Computed values

SnPbSeTe (I-4m2)
functional: vdW-DF2
remark: doubtful: it includes the strain energy of another functional's geometry
mixing energy relative to Pb2SeTe and Sn2SeTe in the P4/mmm structure: -2.791 meV atom⁻¹